Computed values

Crystal  Space group  System  Theory  Remark  Result
Cs2TiCl6  Fm-3m  (111) surface, 5.9 Å film  DFT (PBE)  doubtful: it includes the strain energy of another functional's geometry  specific surface energy 0.04 J/m²
(100)-oriented WGeSi surface  No. 107  8.1 Å thick film  DFT (PBE)  -  WF 4.87 eV